{"formula": "missing O atom with 2 F atoms added, near the boundary of monoclinic HfO2(001) on amorphous SiO2", "case": "within monoclinic HfO2, 1.5 Å away from interface no. 1", "xc": "TASK", "remark": "one site in one model; the same calculation in HSE06 missed its lab check", "transition level above valence band of monoclinic HfO2 (0/-1) [eV]": 5.29}